Calculated properties

formula & symmetry & functional & remark & result \\
\hline
Ga3AsSb2 & Cm & BEEF-vdW & - & density of states within about 0.2 eV of the Fermi energy 0.407 states/eV per atom \\
intermetallic PtCu₅Ti₄ & P3m1, No. 156 & r²SCAN & doubtful: it includes the strain energy of another functional's geometry & ΔEf 0.07 eV atom⁻¹ \\